Simulation summary

| Crystal | Symmetry | Case | Functional | Remark | Result |
|---|---|---|---|---|---|
| B1 N1 | F-43m | substitutional Cr impurity at the B site, charge 0, spin 3/2, about C2v symmetry, nucleus: N with 3 B at 1.53 Å and 1 Cr at 1.82 Å, 1.82 Å from the atom with the most spin, mean of 2 alike | r2SCAN on HSE06 geometries | in a test radical the isotropic part was over 25% off the all-electron value | a_iso(¹⁴N) -2.78 MHz; axial part b of the ¹⁴N hyperfine interaction (A∥ = a_iso + 2b) -0.59 MHz |
| monoclinic HfO2 | - | defect pair of a substitutional Ca impurity at the Hf site and a substitutional N impurity at the O site, charge 0, spin 1/2, on the O site with 3 Hf at a mean 2.08 Å, about C1 symmetry, nucleus: N with 1 O at 1.37 Å, 2 Hf at 2.28 to 2.40 Å and 1 Ca at 2.43 Å, part of the defect and with the most spin | PBEsol on HSE06 geometries | - | a_iso(¹⁴N) 19.2 MHz; axial part b of the ¹⁴N hyperfine interaction (A∥ = a_iso + 2b) 32.2 MHz; ¹⁴N nuclear quadrupole coupling constant -6.02 MHz; N↑ − N↓ in the atom's Voronoi cell 0.642 electrons |
| wurtzite GaN | P63mc | Ca on Ga's site next to Li on Ga's site, charge -2, spin 1/2, about Cs symmetry, nucleus: N with 3 Ga at 1.88 to 1.89 Å and 1 Li at 2.00 Å, 3.11 Å from the atom with the most spin, mean of 2 alike | PBEsol on HSE06 geometries | - | a_iso(¹⁴N) 3.46 MHz; axial part b of the ¹⁴N hyperfine interaction (A∥ = a_iso + 2b) 2.68 MHz; ¹⁴N nuclear quadrupole coupling constant -1.82 MHz; N↑ − N↓ in the atom's Voronoi cell 0.054 electrons |
| HfSiO4 | I41/amd | N on O's site next to Y on Hf's site, charge 0, spin 1, about Cs symmetry, nucleus: N with 1 Si at 1.77 Å, 1 Hf at 2.23 Å and 1 Y at 2.68 Å, part of the defect and with the most spin | DD-PBE0 on HSE06 geometries | - | a_iso(¹⁴N) 19.8 MHz; axial part b of the ¹⁴N hyperfine interaction (A∥ = a_iso + 2b) -21.1 MHz; ¹⁴N nuclear quadrupole coupling constant -5.40 MHz; N↑ − N↓ in the atom's Voronoi cell 1.699 electrons |